{"compound": "perovskite-type BaTiO3 in which tin replaces 1 of the titanium atoms in 8 formula units", "system": "R3m, relaxed at zero stress, pseudocubic axes a ≤ b ≤ c, monodomain, mechanically clamped response at 0 K", "method": "r2SCAN+rVV10 with PBEsol's Born charges and ε∞", "remark": "this method missed its lab check; the cell is polar, so this may be a frozen ferroelectric's response", "permittivity between fields of ±1 MV/cm (along c)": 40.9, "polarization induced by 1 MV/cm (along c, in the stiffer sense) [μC/cm²]": 3.08, "energy density stored at 1 MV/cm (along c, in the stiffer sense) [J/cm³]": 1.50, "polarization induced by 1 MV/cm (along c, in the softer sense) [μC/cm²]": 3.99, "energy density stored at 1 MV/cm (along c, in the softer sense) [J/cm³]": 2.11}
{"compound": "the reaction SiH2N(C(CH3)(NCH3))(CH3)* → SiHN(C(CH3)(NCH3))(CH3)* + H* on Ni(111)", "method": "RPBE//rev-vdW-DF2", "remark": "not checked against measurements", "reaction energy (each species adsorbed separately) [eV]": -0.24}
{"compound": "a-Si3N4 slab terminated by NH2 (4.3 nm⁻²) and NH (4.3 nm⁻²)", "system": "reaction NH2* + OctSH → C8H17S* + NH3 (OctSH = 1-octanethiol), in-plane cell area 2.33 nm², pressure of the gas 10 Pa", "method": "transition-state theory on ωB97M-V//r2SCAN+rVV10", "remark": "not checked against measurements; its edge-sharing tetrahedra may be unusually reactive; one patch of a glass that a learned potential made; the slab has a lower form", "Arrhenius activation energy of desorption of the gaseous product (250 °C) [eV]": 0.42, "log10 of the rate constant of desorption of the gaseous product in s⁻¹ (250 °C)": 10.7}
{"compound": "Fe", "space_group": "Im-3m, #229", "system": "sheared along [1-11] on (110), cell otherwise free to relax", "method": "PBEsol", "shear modulus (at small strain) [GPa]": 90}
{"compound": "silanol-terminated SiO2 (α-cristobalite, (101) face) with 4.9 single ≡Si–OH sites per nm²", "system": "Hf atom (in C6H19GaHfN3O2; bonded to O and 3 N) of the adsorbed product of the step Ga-O-H* + Hf(NMe2)4 → Ga-O-Hf(NMe2)3* + HNMe2 (earlier: GaMe3 binds at O-H and loses Me as CH4, then H2O replaces the grafted group's Me with OH, releasing CH4 (twice)), adsorbate coverage of 0.61 per nm²", "method": "r2SCAN+rVV10", "remark": "the product may have lower forms", "bond length Hf-O [Å]": 1.92, "shortest bond length Hf-N [Å]": 2.00, "longest bond length Hf-N [Å]": 2.12, "height above the adsorbate-free surface's top heavy atom [Å]": 2.7}
{"compound": "the reaction SiI3N(C(CH3)(NCH3))(CH3)* → Me-amd* + SiI3* on Si-terminated CoSi2(111)", "system": "Me-amd: N,N'-dimethylacetamidinate", "method": "optB88-vdW//rev-vdW-DF2", "remark": "the same calculation in rev-vdW-DF2 missed its lab check; only an estimate, as no saddle converged", "energy of the transition state relative to the gas-phase reactant [eV]": -0.30}
{"compound": "gas-phase reaction Ge(OMe)4 + H2S → Ge(OMe)3(SH) + MeOH", "method": "transition-state theory on r2SCAN-D4//PBE0-D3(BJ)", "remark": "not checked against measurements; the barrier from the reactants' complex may be much higher", "log10 of the rate per molecule in s⁻¹ under 100 Pa of the co-reactant (200 °C)": -3.8, "log10 of the rate per molecule in s⁻¹ under 100 Pa of the co-reactant (300 °C)": -2.7, "log10 of the rate per molecule in s⁻¹ under 100 Pa of the co-reactant (400 °C)": -1.9}
{"compound": "bare Ru(0001)", "system": "(cyclopentadienyl)tris(dimethylamido)hafnium adsorbed, 1.01 nm² cell", "method": "optB88-vdW//r2SCAN+rVV10", "remark": "not checked against measurements; crowded by its periodic images", "molecular adsorption energy (negative if bound) [eV]": -2.64}
{"compound": "gaseous Ru(NMe2)2", "system": "name: bis(dimethylamido)ruthenium", "method": "ωB97M-V//ωB97X-D3(BJ)", "electronic energy of the quintet relative to the triplet [eV]": 0.32}
{"compound": "Ge-doped monoclinic Hf0.5Zr0.5O2 (P21/c) with 25% of cation sites substituted", "system": "relaxed lattice parameters and positions (zero stress), one Hf12Zr12Ge8O64 SQS, no configurational averaging", "method": "r2SCAN+rVV10", "remark": "the monoclinic phase is strongly distorted", "monoclinic angle [degrees]": 96.5, "volume per cation site [Å³]": 33.40}
{"compound": "the gas-phase reaction Sc(OMe)3 + NH3 → Sc(NH2)(OMe)2 + MeOH", "method": "ωB97M-V//PBE0-D3(BJ)", "remark": "not checked against measurements; the saddle lies below the separated products; the reactants first form a complex; the barrier from the reactants' complex may be much higher", "activation enthalpy at 298 K (one step, from separated reactants) [kJ/mol]": -23.1, "Gibbs energy of activation at 298 K and 1 bar (one step, from separated reactants) [kJ/mol]": 26, "Gibbs energy of activation at 500 K and 1 bar (one step, from separated reactants) [kJ/mol]": 60, "Gibbs energy of activation at 700 K and 1 bar (one step, from separated reactants) [kJ/mol]": 93}
{"compound": "amorphous HfO2 surface with an OH density of 6.7 nm⁻²", "system": "tetrakis(ethylmethylamido)hafnium adsorbed on a full inhibitor layer of butylphosphonic acid (bound by BuPO3H2 + OH* → PC4H10O3* + H2O; 3.3 per nm²), less one molecule per cell,, 1.19 nm² supercell", "method": "HSE06-D3(BJ)//r2SCAN+rVV10", "remark": "not checked against measurements; one patch of a glass that a learned potential made", "molecular adsorption energy (negative if bound) [eV]": -1.42}
{"compound": "gaseous InF3(SMe2)", "method": "PBE0-D3(BJ)", "dipole moment [D]": 6.47, "HOMO energy [eV]": -8.76, "theoretical HOMO-LUMO gap [eV]": 6.94, "zero-point energy [kJ/mol]": 217.6, "standard entropy at 298 K [J/(mol K)]": 452, "harmonic wavenumber of the strongest infrared band [cm-1]": 602}
{"compound": "melt-quenched amorphous InGaZnO4 (quench rate 270 K/ps)", "system": "Zn atom (bonded to 4 O; 2.46 Å from the defect) at interstitial H (charge -1; as H on metal; nearest metals Ga at 1.6 Å, Zn at 2.3 Å, Zn at 2.5 Å, In at 3.1 Å and Ga at 3.1 Å)", "method": "LAK on r2SCAN geometries", "remark": "such values missed their lab check; a learned potential made the glass; usually not the lowest form at this charge", "quadrupole coupling C_Q of ⁶⁷Zn [MHz]": -26.3}
{"compound": "AlMe2Cl adsorbed on fluorinated MgO(111), with 13.1 bridging F per nm²", "system": "molecular adsorption, coverage 1.09 nm⁻²", "method": "rev-vdW-DF2//r2SCAN+rVV10", "remark": "not checked against measurements", "adsorption energy (against half a free [AlMe2Cl]2 molecule) [eV]": 0.29}
{"compound": "H2* cracking to 2 atomic H* on a CoSi(100) slab with an Co/Si mixed termination", "method": "harmonic transition-state theory on optB88-vdW//rev-vdW-DF2", "remark": "the same calculation in rev-vdW-DF2 missed its lab check on barriers", "log10 of the forward rate constant in s⁻¹ (200 °C)": 9.2, "log10 of the forward rate constant in s⁻¹ (300 °C)": 9.9, "log10 of the forward rate constant in s⁻¹ (400 °C)": 10.4, "log10 of the backward rate constant in s⁻¹ (300 °C, per site at unit coverages)": 11.6, "log10 of the reaction probability per collision from the gas (300 °C)": -0.5}
{"compound": "surface reaction CH2CH(CH2)O_ads → CH2CH(CH)O_ads + H_ads on single-crystal Mo(111)", "method": "harmonic transition-state theory on r2SCAN+rVV10//rev-vdW-DF2", "remark": "the same calculation in rev-vdW-DF2 missed its lab check on barriers", "log10 of the forward rate constant in s⁻¹ (200 °C)": 7.1, "log10 of the forward rate constant in s⁻¹ (300 °C)": 8.1, "log10 of the forward rate constant in s⁻¹ (400 °C)": 8.8, "log10 of the backward rate constant in s⁻¹ (300 °C, per site at unit coverages)": 3.8}
{"compound": "monoclinic As2Te3", "system": "P_As defect, 4i Wyckoff site, 3 Te neighbours, mean distance 2.67 Å", "method": "DD-RSH-CAM", "distance from the P atom to its nearest neighbour, Te (charge 0) [Å]": 2.49, "displacement of the P atom from the lattice site (charge 0) [Å]": 0.12}
{"compound": "TiN(111) slab capped by a complete O plane in place of the next N plane, with one O–H bond per three capping O atoms", "system": "C atom (in C4H12N, which has no bond to the surface; bonded to 3 H and C) of reacted BuNH2 (turned into C4H12N (with H from the slab, with no bond to the surface)), adsorbate coverage of 1.08 per nm²", "method": "PBEsol ΔSCF on r2SCAN+rVV10 geometries", "remark": "not checked against measurements; an idealized termination; other products may be lower; the hole is probably overscreened in this small cell; a charge-transfer final state, so the main line may lie higher", "core-level C 1s binding-energy shift (relative to C bonded to 3 H and C in gaseous BuNH2, after adding the adsorbate-free surface's work function) [eV]": -0.87}
{"compound": "Ge-Ge bond cleavage by F⁻ in the germanium cluster model Ge(GeH3)3-GeH3 in water", "system": "microsolvated by 3 additional H2O, c(etchant) = 1 mol/L, direct path without an adduct", "method": "PBE0-D3(BJ)/SMD//B3LYP-D4", "remark": "this method missed its lab check; in ωB97M-V/SMD it lies below a neighboring minimum, so is no barrier from that side", "Gibbs energy of the first transition state relative to the separated reactants (Ge-F forms and Ge-Ge breaks, 25 °C) [kJ/mol]": 156.1}
{"compound": "bare Ge(001)-(2×1) surface, biaxial strain −1.5%", "system": "reaction Ge2H6(g) → GeH3* + GeH3* (dissociative adsorption; the two halves go to facing atoms of two dimer rows) at whichever two nearby dimer atoms give the lowest path (bare Ge and bare Ge), 2.48 nm² surface cell", "method": "transition-state theory on rev-vdW-DF2//r2SCAN+rVV10", "remark": "r2SCAN+rVV10 missed its lab check on barriers; a lower path may exist", "log10 of the rate of crossing the barrier in s⁻¹ (from the gas at 1 Torr, per free site, 300 °C)": -0.3, "log10 of the rate of crossing the barrier in s⁻¹ (from the gas at 1 Torr, per free site, 400 °C)": 0.0, "log10 of the rate of crossing the barrier in s⁻¹ (from the gas at 1 Torr, per free site, 500 °C)": 0.2, "log10 of the rate constant of crossing the barrier in s⁻¹ (from the adsorbed state, 300 °C)": 6.6, "log10 of the rate constant of crossing the barrier in s⁻¹ (from the adsorbed state, 400 °C)": 7.4, "log10 of the rate constant of crossing the barrier in s⁻¹ (from the adsorbed state, 500 °C)": 8.0}
{"compound": "(NH2 + H)/Si(100)-(2×1) (one pair per dimer, all NH2 on one side of the row)", "system": "C atom (in C5H8O2; bonded to 3 H and C; one of 2 alike) of reacted acetylacetone (enol) (inserted into a surface Si-Si bond), adsorbate coverage of 0.85 per nm²", "method": "PBEsol ΔSCF on r2SCAN+rVV10 geometries", "remark": "not checked against measurements; other products may be lower", "core-level C 1s binding-energy shift (relative to C bonded to 3 H and C in gaseous Hacac, 1.49 Å from its heavy neighbour) [eV]": -1.82}
{"compound": "freestanding ZrO2 membrane with (110) faces and 8 cation layers, derived from the monoclinic P21/c polymorph", "system": "39 Å² surface cell with 1 O chemisorbed on each side of the slab in a peroxide configuration", "method": "r2SCAN+rVV10", "remark": "not checked against measurements", "mean bond length of O bound to 3 cations (at the surface) [Å]": 2.13, "mean Bader charge of O bound to 3 cations (at the surface) [e]": -1.30, "mean bond length of peroxide O bound to 2 cations (at the surface) [Å]": 2.22, "mean Bader charge of peroxide O bound to 2 cations (at the surface) [e]": -0.69}
{"compound": "wurtzite AlN", "space_group": "P63mc", "system": "Si on Al's site, charge +1, no free-carrier scattering, 1e20 defects/cm³, 300 K, relaxation-time approximation", "method": "r2SCAN + T-matrix and Boltzmann transport", "remark": "this method missed its lab check on dopants that give free carriers; the defect's scattering is probably a little low", "phonon frequency (below which 50% of the heat is carried) [THz]": 4.8, "phonon mean free path (below which 50% of the heat is carried) [nm]": 330}
{"compound": "isolated neutral Ga–Ba atom pair", "system": "lowest-energy electronic solution found, classical scattering integral over the repulsive part of the pair potential, Ga impact on Ba at rest, energy as E_lab", "method": "scalar-relativistic r2SCAN", "remark": "not checked against measurements", "nuclear stopping cross section (at 151 eV) [eV Å²]": 331, "nuclear stopping cross section (at 452 eV) [eV Å²]": 608, "nuclear stopping cross section (at 1508 eV) [eV Å²]": 1130, "nuclear stopping cross section (at 4523 eV) [eV Å²]": 1780}
{"compound": "polar o-phase (Pca21) Hf0.5Zr0.5O2 (111) film with 5 layers of metal ions and vacuum on both sides", "system": "polar axis c, Hf and Zr in alternate planes, with 1 × (3 O replaced by 2 N) on each face per 45 Å² cell", "method": "one-shot HSE06 on r2SCAN+rVV10 orbitals and geometries", "remark": "not checked against measurements; includes the effect of the field from its faces' net charge", "excess energy per surface area (mean of both faces, relative to the crystal and free NH3 and H2O at 0 K) [J/m²]": 2.877, "energy relative to the bulk monoclinic (P21/c) phase and free NH3 and H2O at 0 K [meV per cation]": 881.1, "energy change from the bare film (per 3 O replaced by 2 N, taking up NH3 and giving off H2O, negative if favorable) [eV]": 4.480}
{"compound": "interstitial H in amorphous In-Ga oxide (In:Ga = 3:1)", "system": "charge +1, as a hydroxyl whose O is bonded to In at 2.18 Å, In at 2.20 Å, In at 2.24 Å, with the next O 1.49 Å from H", "method": "r²SCAN", "remark": "a learned potential made the glass; this method's wavenumbers just missed their lab check", "harmonic O-H stretch wavenumber [cm-1]": 2579, "O-H bond length [Å]": 1.022, "Bader charge of H [e]": 0.62}
{"compound": "V_O in amorphous In-Ga-Zn-O (In:Ga:Zn = 2:1:3 at. ratio)", "system": "Δμ = 0 relative to ½O2, E_F = CBM, sample 7 with 162 atoms", "method": "r²SCAN", "remark": "a learned potential made the glass; not checked against measurements", "lowest formation energy plus long-range migration barrier (charge +2) [eV]": 3.30}
{"compound": "the gas-phase dissociative ionization e⁻ + HfH2F2 → HfHF2 + H⁺ + 2 e⁻", "method": "PBE0-D3(BJ)//ωB97X-D3(BJ)", "remark": "not checked against measurements", "thermochemical threshold energy at 0 K [eV]": 16.93}
{"compound": "Rh(MeCp)(chd) adsorbed on Rh(211)", "system": "chd: 1,3-cyclohexadiene", "method": "rev-vdW-DF2", "remark": "this method missed its lab check on binding energies", "harmonic free energy of adsorption at 10 Pa (200 °C) [eV]": -1.76, "harmonic free energy of adsorption at 10 Pa (300 °C) [eV]": -1.45, "harmonic free energy of adsorption at 10 Pa (400 °C) [eV]": -1.15}
{"compound": "amorphous oxide with a metal composition of In:Ga:Zn = 5:1:3", "system": "O atom (neighbours Ga at 1.86 Å (which has 4 O), In at 2.09 Å (4 O), In at 2.37 Å (6 O), In at 2.43 Å (6 O); 3.34 Å from the defect) at an O vacancy (charge +1; the missing O was bonded to 4 In; nearest metals In at 2.0 Å, In at 2.4 Å, In at 2.6 Å, In at 2.6 Å and Zn at 3.3 Å)", "method": "LAK on r2SCAN geometries", "remark": "a learned potential made the glass; it may ionize in a larger cell", "net s spin on the atom (in its PAW sphere) [electrons]": 0.007, "net p spin on the atom (in its PAW sphere) [electrons]": 0.064}
{"compound": "diamond (C)", "system": "In_C defect, defect charge of -1", "method": "PBEsol (partly with r2SCAN force constants) + T-matrix", "remark": "not checked against measurements; from a small supercell, whose images affect the defect strongly", "resonant phonon-scattering frequency [THz]": 6.1}